Computed values

| formula | case | method | remark | Δ_rG (500 K, 1 bar) [kJ mol⁻¹] | Δ_rG (700 K, 1 bar) [kJ mol⁻¹] |
|---|---|---|---|---|---|
| gas-phase reaction Mo(CO)5(PF3) → Mo(CO)4(PF3) + CO | - | ωB97M-V//PBE0-D3(BJ) | this method missed its lab check | 77 | 44 |
| gas-phase reaction Fe(CO)4(NCMe) → Fe(CO)3(NCMe) + CO | NCMe: acetonitrile | ωB97M-V//PBE0-D3(BJ) | this method missed its lab check; unsure, as CCSD(T) disagrees; a ground state's spin is unsure | 2 | -36 |